First-principles data

When La4MoSeS2Te8 [Cm, No. 8] is calculated with r²SCAN+D3(BJ), the calculated band gap is 0.00 eV. When the (10-11) surface of LaBiO3 [R-3, No. 148] (thickness t = 10.2 Å) is calculated with DFT-r2SCAN, the calculated band gap is 3.00 eV. We ran HSEsol on TiCu2 [Cmcm, No. 63] and found that its calculated band gap is 0.00 eV. We ran DFT-HSE06 on RuP3 [P-1, No. 2] and found that its calculated band gap is 1.93 eV. When the (10-10) surface of Sc3RhNi2Sn3 [P-62m, No. 189] (thickness t = 6.3 Å) is calculated with DFT-r2SCAN, the calculated band gap is 0.00 eV. We ran DFT-HSE06 on a (10-10) film of Hf6CuTe2 (about 13 Å thick (on the ordered crystal's own axes)) and found that its calculated band gap is 0.00 eV. When the (110) surface of V3Ir [Fm-3m, No. 225] (thickness t = 10.5 Å) is calculated with HISS+SOC, the calculated band gap is 0.00 eV. In the lab, bulk V3Ir (A15, Pm-3n) shows a band gap of 0 eV (a metal, no gap). We ran DFT-HSE06 on the (11-20) surface of Ge2STe [R3m] (6.0 Å film) and found that its calculated band gap is 0.86 eV. When ordered Sn0.5Ge0.5Te0.5S1.5 [P1, No. 1] is calculated with HSEsol, the calculated band gap is 2.09 eV. When Y4Hf3O12 [P-1, No. 2] is calculated with r²SCAN-L, the calculated band gap is 4.82 eV. When the (110) surface of thortveitite-type manganese pyroarsenate (thickness t = 5.2 Å) is calculated with DFT-r2SCAN (remark: not the ground state), the calculated band gap is 2.09 eV. We ran r²SCAN-L on a sheet of PdNb2S2Se4 [C2/m] (1 layer) and found that its calculated band gap is 0.00 eV. We ran DFT-HSE06 on the (11-20) surface of LaCu2InO4 [P-3m1, No. 164] (thickness t = 5.4 Å) and found that its calculated band gap is 1.73 eV. We ran DFT-HSE06 on the (11-20) surface of Sc3Sb2S [P-3m1] (5.9 Å film) and found that its calculated band gap is 0.00 eV. We ran HSE06+D3(BJ) on Zr2VTe6 [C2/m, No. 12] and found that its calculated band gap is 0.00 eV. We ran DFT-HSE06 on YGaO3 [R-3c, No. 167] and found that its calculated band gap is 5.93 eV.